Within HISS+SOC, Ba2LiAuAs2 in P-6m2, hexagonal (under biaxial strain of +1% in the (10-10) plane) is found to have an energy relative to the unstrained structure of 1.743 meV/atom and a mean in-plane normal stress in the tension-positive convention of 1.005 GPa.

ordered In0.8Al0.2P in I-4m2, tetragonal was studied in DFT (PBEsol), where its enthalpy of formation equals -0.27 eV atom⁻¹.

Within r2SCAN meta-GGA, MnSi2 in P4/mmm, tetragonal is found to have a magnetic moment of 0.25 μ_B/atom.

Within r2SCAN meta-GGA, Ru3Zn in I4/mmm, tetragonal is found to have a density of 11.34 g/cm^3, an average nearest-neighbor distance of 2.602 Å, a lattice parameter along the a axis of 3.680 Å, a cell length c of 7.968 Å and an average of the 12 shortest interatomic distances from the Ru site of 2.675 Å.